DFT results

compound & space group & system & method & result \\
\hline
rhombohedral ScAl(BO$_{3}$)$_{2}$ & No. 148 & temperature: 300, grain: 20 & r2SCAN meta-GGA & lattice thermal conductivity in its best direction at 300 K by the Boltzmann equation in r2SCAN 21.88 W/(m K); mean lattice thermal conductivity with one isotope of each element at 300 K by the Boltzmann equation in r2SCAN 21.21 W/(m K); share of the heat-carrying phonons' scattering that is by four-phonon collisions at 300 K by the Boltzmann equation in r2SCAN 3.0 %; free path beyond which half of the heat is carried at 300 K by the Boltzmann equation in r2SCAN 42.7 nm; lattice thermal conductivity along a at 300 K by the Boltzmann equation in r2SCAN 21.88 W/(m K); lattice thermal conductivity along b at 300 K by the Boltzmann equation in r2SCAN 21.88 W/(m K) \\
tetragonal ReRu$_{2}$Al$_{3}$Ge$_{2}$ & No. 99 & - & Meep, on r2SCAN & contrast of the mask's dense lines 95.7 %; mask's difference in best focus between two pitches 5.0 nm \\
YZr2Pt3Sb3Te & Cc & - & r2SCAN meta-GGA & formation energy -1.0 eV/atom \\
tetragonal TlBiS$_{4}$ & No. 125 & temperature: 900, bands: hse06, carriers: electrons, doping: 19 & strained cells' stresses (r2SCAN+rVV10) & longitudinal modulus, as AMSET was given it 77 GPa \\
rhombohedral Na$_{4}$CoGa$_{3}$O$_{8}$(01$\bar{1}$2) surface & No. 166 & non-spin-polarized & r2SCAN+rVV10 & surface energy 1.0 J/m2 \\
hexagonal Sc$_{2}$AlB$_{4}$S & No. 187 & - & a learned potential, on a structure that the potential relaxed and DFT didn't & volume by a learned potential, on a structure that it relaxed and DFT didn't 10.96 Å³ per atom; formation energy by a learned potential, on a structure that it relaxed and DFT didn't -0.792 eV per atom; energy above rivals by a learned potential, on a structure that it relaxed and DFT didn't 167 meV per atom \\
trigonal SrGe$_{3}$Si$_{4}$ & No. 164 & - & r2SCAN meta-GGA & shear modulus 55 GPa; Young's modulus 131 GPa \\
antifluorite lithium sulphide(110) surface & - & - & r2SCAN meta-GGA & surface energy 0.5 J/m2 \\